At the r2SCAN level, Zr(La) in A-La2O3 (net charge +1 e) (remark: such values missed their lab check, which had only other elements) shows an initial-state La 3d core-level shift (CLS, binding-energy scale) from the perfect lattice for one atom in the shell 3.7 Å from the defect center, ranked 3rd of the shell's 3 site classes by decreasing value of -0.01 eV, a La 3d binding-energy shift from the defect-free crystal in the initial-state approximation (average of 3 atoms 3.7 Å from the defect center, 2nd highest shift of 3 distinct groups at that distance) of 0.08 eV, an initial-state ΔE_B(La 3d) w.r.t. perfect crystal (mean of 2 atoms at r = 3.7 Å from defect center, highest-valued of 3 site types at this r) of 0.20 eV and an initial-state chemical shift of the La 3d binding energy with respect to the defect-free host, averaged over 2 atoms located 3.8 Å from the center of the defect of 0.26 eV.